NbO2I2 (P-1) by r²SCAN+D4 -> total magnetic moment per atom 0.00 μ_B/atom
Y2MgSbPo2 (P-3m1) by r²SCAN+rVV10 -> total magnetic moment per atom 0.00 μ_B/atom
LaNi5Sb3 (Cmcm) by GGA-PBEsol -> total magnetic moment per atom 0.00 μ_B/atom
1T-SnS2 by r²SCAN -> total magnetic moment per atom 0.00 μ_B/atom
Ti7C3O5 (P3m1) by r²SCAN+rVV10 (remark: the magnetic order is undecided) -> total magnetic moment per atom 0.05 μ_B/atom
orthorhombic antiperovskite Ba3GeO by r²SCAN+rVV10 -> total magnetic moment per atom 0.00 μ_B/atom
Ho2S3 (Immm) by r²SCAN+rVV10 (remark: 4f moments left out) -> total magnetic moment per atom 0.00 μ_B/atom
Ca4Ir7As6 (Im-3m) by r²SCAN -> total magnetic moment per atom 0.00 μ_B/atom
Zr2ZnH2 (I4/mmm) by r²SCAN -> total magnetic moment per atom 0.00 μ_B/atom
NO3Cl (P2_1) by vdW-DF3-opt2 -> total magnetic moment per atom 0.00 μ_B/atom
LiGe (P-6m2) by r²SCAN -> total magnetic moment per atom 0.00 μ_B/atom
Y2CF2 (R-3m) by vdW-DF3-opt2 -> total magnetic moment per atom 0.00 μ_B/atom